DFT results

DFT (r2SCAN) run on a-InGaO (In:Ga = 3:1), O atom (bonded to 1 In and 2 Ga; 2.88 Å from the defect) at an O vacancy holding two H (charge +2; as one H on metal and a hydroxyl; the missing O was bonded to 2 In and 2 Ga; nearest metals Ga at 2.0 Å, In at 2.2 Å, Ga at 2.2 Å, In at 2.7 Å and Ga at 3.4 Å) (remark: not checked against measurements; a learned potential made the glass; without the cell's charged background, about 0.2 eV higher per unit of positive charge; with the core hole its sign may differ) finished: initial-state O 1s binding-energy shift (relative to its element's mean in the defect-free film) = 0.42 eV, initial-state O 1s binding-energy shift (relative to the same atom without the defect) = 0.24 eV
optB88-vdW//rev-vdW-DF2 run on the reaction cyclo[C(CHC)CCHCHCH]* → cyclo[C(CHC)CCCHCH]* + H* on Rh(211) (remark: not checked against measurements) finished: reaction energy (each species adsorbed separately) = 0.16 eV
transition-state theory on rev-vdW-DF2//r2SCAN+rVV10 run on dried amorphous SiO2 surface exposing strained Si sites (free OH density 1.4 nm⁻²), SiH4 adsorbed, 1.45 nm² cell (remark: not checked against measurements; one patch of a glass that a learned potential made; the slab has a lower form) finished: Arrhenius activation energy of molecular desorption (250 °C) = 0.19 eV, log10 of the rate constant of molecular desorption in s⁻¹ (150 °C) = 11.6, log10 of the rate constant of molecular desorption in s⁻¹ (250 °C) = 12.1, log10 of the rate constant of molecular desorption in s⁻¹ (350 °C) = 12.4, log10 of the rate constant of molecular desorption in s⁻¹ (450 °C) = 12.6
r2SCAN on r2SCAN+rVV10 geometries run on adsorbate-free CoSi2(111) cut to expose an intact Si-Co-Si sandwich layer, surface Si atom (bonded to 3 Co and 2 Si, and to Cl and W of the adsorbate; 0.1 Å above the adsorbate-free surface's top heavy atom) beside reacted WCl5 (split into Cl2W (on Co and Si), 2 × Cl (on Si) and Cl (on Co and Si)), coverage 0.91 per nm² (remark: other products may be lower) finished: Bader charge of Si (ground state) = 0.79 e, Bader charge of Si (with the core hole, counting its charge) = -0.09 e